Simulation summary

Task: estimate the PET-OMAD-S (machine-learned potential) result for AgIrRu₂ (space group Pmm2) ((001) in-plane biaxial strain of -0.5%).
Answer: E_strain 0.974 meV per atom and average of the two in-plane principal stresses (tension taken as positive) -2.225 GPa